Q: What does harmonic transition-state theory on r²SCAN+rVV10//rev-vdW-DF2 give for CH3CH(CH3)OH* → CH3CH(CH3)O* + H* on Ru(0001) precovered with 2.0 CH2CHCHCH2/nm² (1.02 nm² surface supercell) (remark: the same calculation in rev-vdW-DF2 missed its lab check on clean surfaces' barriers; any barrier to entering the layer is left out; may be too fast, as any rise to the separated fragments isn't counted)?
A: The log10 of the reactive uptake coefficient at 300 °C, excluding site blocking by the layer is -0.4.

Q: What does r²SCAN give for F in an interstitial position next to substitutional Al on the Si site in quartz (silica) [#154] (μ_tot(q = +1) = 1 μB, μ_tot(q = 0) = 0 μB) (remark: the same atoms are lower as another defect; one charge would lose its carrier to a band; depends on the cell's size)?
A: The configuration-coordinate difference ΔQ between the q = +1 and q = 0 equilibrium geometries is 1.08 amu^½ Å and the maximum displacement of any atom between the q = +1 and q = 0 geometries is 0.09 Å.

Q: What does HSE06 give for Ir in an interstitial position in gallium nitride (charge +2, spin 1/2, about Cs symmetry, nucleus: Ir with 3 N at 1.74 to 2.18 Å and 4 Ga at 2.33 to 2.73 Å, part of the defect and with the most spin) (remark: transition-metal guests' couplings missed their lab check; this charge is never the stable one; much of the isotropic part may be the PAW potential's error; the PAW potential made test molecules' isotropic parts too large; the orbital term is left out, and may be large; the isotropic part lacks core polarization; in a test radical the isotropic part was over 25% off the all-electron value)?
A: The isotropic hyperfine constant a_iso of iridium-193 is -18.9 MHz.

Q: What does LAK on r²SCAN geometries give for an O atom (bonded to 3 In and 1 Ga; 2.84 Å from the defect) at an O vacancy with one H 3.6 Å away (charge -1; as H on metal; the missing O was bonded to 3 In; the metals nearest to the vacant site are Ga at 1.7 Å, In at 1.7 Å, In at 2.3 Å, In at 3.1 Å and In at 3.1 Å) in amorphous In-Ga-Zn oxide (In:Ga:Zn = 3:1:1) (remark: such values missed their lab check; a learned potential made the glass; it may ionize in a larger cell; metals trap two of the electrons, and in HSE06 such forms are almost never as stable as charge +1)?
A: The NQCC C_Q for ¹⁷O is -2.84 MHz.

Q: What does r²SCAN+rVV10 give for a C atom (in C2H5Zn; bonded to 3 H and C) of the adsorbed product of the step ZnEt2 → ZnEt* + Et* on pristine platinum (111) substrate (surface coverage 0.94 nm⁻²) (remark: the program warned about the relaxation's electronic state; the product may have lower forms)?
A: The length of the shortest carbon–hydrogen bond is 1.09 Å, the maximum C–H bond length is 1.10 Å, the internuclear distance of the carbon-carbon bond is 1.52 Å and the perpendicular height above the outermost heavy atom of the adsorbate-free substrate is 3.9 Å.

Task: estimate the HSE06 ΔSCF on r²SCAN+rVV10 geometries result for a surface Hf atom (bonded to 3 O and 4 F, and to N of the adsorbate; 2.2 Å below the adsorbate-free surface's top heavy atom) beside intact adsorbed N2H4 on fluorinated monoclinic HfO2(-111) with a surface F density of 18.3 × 10¹⁴ cm⁻² (surface coverage 0.76 nm⁻²) (remark: its lab check passed, but had no case like this; the surface is metastable, as it has a lower form; its calibration, in a metal, may not carry over; a bond of the surface opens; less sure for a transition metal in a compound).
Answer: Hf 4f7/2 BE (vs. E_vac of the adsorbate-free surface, one-point calibration to experiment) 24.81 eV

Task: estimate the RPBE//rev-vdW-DF2 result for the reaction CO* → C* + O* on Co/Si-terminated CoSi(100) precovered with 3.4 CO per nm² (1.17 nm² surface supercell) (remark: the surface itself rearranges).
Answer: reverse activation barrier from the separately adsorbed products 1.09 eV

Q: What does HSE06 give for Be on Si's site next to vanadium (V, which isn't a vacancy) on Si's site in 4H-SiC [P63mc] (4H polytype, charge 0, spin 1/2, on the hexagonal site of Si and the quasi-cubic site of Si, about C1 symmetry, nucleus: Be with 3 C at 1.81 to 1.89 Å, part of the defect, 2.26 Å from the atom with the most spin)?
A: The p-projected spin magnetization within the atom's PAW sphere is 0.024 electrons.